First-principles data

| Formula | Space group | System | Functional | Remark | Result |
|---|---|---|---|---|---|
| ScZnIn2 | Cmcm | (001) surface, 12.4 Å film | mBEEF | - | vacuum work function 4.1 eV |
| KO₂Cl | Cmcm | selenium on the chlorine site (Se_Cl), 1 in 8 | PBEsol | doubtful | calculated max. energy gap near E_F 1.301 eV |
| Ir4Ni5 | I4/mmm | (110) surface, 5.5 Å film | HSE06 | - | average DOS within approximately ±0.2 eV of the Fermi level 1.081 states/eV per atom |
| Cu2Al3 | P-3m1 | Ta substituting for Cu, 1 in 18 | r2SCAN+SOC | - | average DOS within approximately ±0.4 eV of the Fermi level 0.260 states/eV per atom |
| Sn₃ZrSe₈ | P1̄ | chlorine on the selenium site (Cl_Se) (site 1 of 4), 1 in 16 | MS-PBEl | doubtful: it includes the strain energy of another functional's geometry | ΔE_sub -1.1 eV |
| Ag₃AsS₄ | I4̄2m | bismuth on the sulfur site (Bi_S), 1 in 32 | PBEsol+D3(BJ) | doubtful: it includes the strain energy of another functional's geometry | ΔE_sub 1.5 eV |
| HgCd₄Se₂Te₃ | R3m | - | SG4 | doubtful: it includes the strain energy of another functional's geometry | E_f -0.3 eV/atom |
| ZnPt₇Si₂(100) surface | I4/mmm | 3.9 Å film | HSE06 | - | calculated electronic band gap 0.0 eV |
| Pb4Cd2TeSe5 | C2 | - | PET-MAD-S 1.6 (machine-learned potential) | - | E_f -0.6 eV/atom |
| TlAgS₂ | I4̄2d | - | PET-MAD-S 1.6 (machine-learned potential) | - | E_f -0.3 eV/atom |
| Ga₈P₅As₃ | P1 | neutral phosphorus vacancy (V_P) (site 5 of 5), 32-atom cell, from the pure elements | PBEsol | - | E_form 3.3 eV |
| Ga₂Ca₃Ge₄(010) surface | C2/m | 4.1 Å film | PBEsol | - | surface formation energy 0.9 J/m^2 |
| V2W3N5 | P-6m2 | - | r2SCAN | - | average DOS within approximately ±0.4 eV of the Fermi level 0.383 states/eV per atom |
| Ga₂Ti₃N | P4₁32 | phosphorus on the nitrogen site (P_N), 1 in 4 | PBEsol | - | average DOS within approximately ±0.4 eV of the Fermi level 0.655 states/eV per atom |
| TiNb2CN2 | I4/mmm | - | r2SCAN | - | average DOS within approximately ±0.2 eV of the Fermi level 0.335 states/eV per atom |
| Co | Fm3̄m | substitutional scandium (Sc_Co), 1 in 27 | r2SCAN | - | ΔE_sub 0.3 eV |
| TiPtSe4 | - | Ta substituting for Ti in a sheet, 1 in 6 | r2SCAN | - | ΔE_sub 1.4 eV |
| Hf₄BN₃ | Pm3̄m | neutral native nitrogen interstitial (Nᵢ), 32-atom cell | r2SCAN | - | greatest distance moved by any host atom 0.271 Å |
| Fe2Ir4Pt3 | C2/m | - | HSE06 | not the ground state; doubtful | E_f -0.1 eV/atom |
| InCuAg₂Se₄(100) surface | I4̄2m | 3.6 Å film | HSE06 | - | calculated min. direct gap 0.987 eV |
| SnIn₂O₅(001) surface | Cmcm | 10.5 Å film | PBEsol | - | electron affinity 5.7 eV |
| Pd3Au2In2Sn | R3m | (11-20) surface, 6.6 Å film | HSE06 | - | vacuum work function 4.5 eV |
| Pd₂Ta(100) surface | Immm | 5.7 Å film | HISS+SOC | - | average DOS within approximately ±0.2 eV of the Fermi level 0.738 states/eV per atom |
| WNiAl2 | Fm-3m | - | r2SCAN | - | average DOS within approximately ±0.4 eV of the Fermi level 0.772 states/eV per atom |
| MnPd₂Te₄ | I4₁/amd | arsenic on the tellurium site (As_Te), 1 in 16 | optB86b-vdW | doubtful: it includes the strain energy of another functional's geometry | ΔE_sub 0.4 eV |
| TaZrC₂(010) surface | C2/m | 4.8 Å film | BLYP | doubtful: it includes the strain energy of another functional's geometry | surface formation energy 2.9 J/m^2 |
| Sn₄Rh₃(101̄1) surface | R3̄m | 10.5 Å film | vdW-DF-cx | - | vacuum work function 4.1 eV |
| KAuCl2 | C2/m | (100) surface, 4.1 Å film | LDA | doubtful: it includes the strain energy of another functional's geometry | surface formation energy 0.1 J/m^2 |
| TlYSSe(112̄0) surface | P6₃mc | 10.1 Å film | HSE06 | - | electron affinity 2.1 eV |
| BiAuPd₄Mg₂(112̄0) surface | R3̄m | 11.3 Å film | PBEsol | - | average DOS within approximately ±0.2 eV of the Fermi level 0.472 states/eV per atom |
| Nb₂TiZr₃Sb₂ | I4mm | - | r2SCAN+SOC | - | volume 20 Å^3/atom |
| Hg₄MgSe₅(100) surface | I4̄m2 | 6.5 Å film | PBEsol | - | valence band maximum below the vacuum level 5.2 eV |